Simulation summary

- TiSi (Pnma), Ag on Ti's site: r2SCAN (remark: not checked against measurements) dissolution energy of Ag with elemental bulk Ag and Ti as reference states 3.60 eV